{"formula": "underdense amorphous InGaZnO4 of density 4.75 g/cm³", "case": "Ga atom (bonded to 4 O at 1.83 to 1.88 Å), defect-free, quenched sample 5", "xc": "HSE06 on r2SCAN geometries", "remark": "such values missed their lab check; a learned potential made the glass", "⁷¹Ga NMR quadrupolar coupling parameter C_Q [MHz]": -21.4}